Calculated properties

formula; symmetry; theory; remark; mixing enthalpy with respect to Imm2 PbGe2 and Imm2 SiGe2 [meV/atom]
PbSiGe4; Cc; TM; doubtful: it includes the strain energy of another functional's geometry; 13.49